Computed values

L12 Ni3Ti by PET-OMat-S (machine-learned potential) => K0 194 GPa
zinc blende SeZn by DFT-PBE => K0 57 GPa [experiment: bulk modulus 64.7 GPa (zincblende, low-temperature limit)]